We ran a thermal average over PBEsol's bands (fitted to HSE06's, with spin-orbit coupling) on 2H-PbI$_{2}$ (carriers: electrons) and found that its electrons' conductivity mass on HSE06's bands is 0.357 mₑ.

We ran a thermal average over PBEsol's bands (fitted to HSE06's, with spin-orbit coupling) on Pb$_{2}$TeI$_{2}$ (space group No. 166) (carriers: electrons) and found that its electrons' conductivity mass on HSE06's bands is 0.190 mₑ.